compound, symmetry, functional, remark, formation energy referenced to the P3m1 phases of MnSeF and FeSeF [meV/atom]
MnFeSe2F2, Pm, TM, doubtful: it includes the strain energy of another functional's geometry, 17.98